When YGaO3 (R3c) is calculated with MACE-MPA-0 (machine-learned potential), the volume is 11.8 Å³ per atom.